DFT results

| formula | system | method | ground-state Bader charge of O [e] | Bader charge difference Δq of O (defective minus pristine crystal) [e] |
|---|---|---|---|---|
| low quartz (SiO2) | K_i-C_Si associate, charge +1, atom: O with 1 C at 1.43 Å, 1 Si at 1.66 Å and 1 K at 2.39 Å, 1.4 Å from the defect | r²SCAN | -1.40 | 0.22 |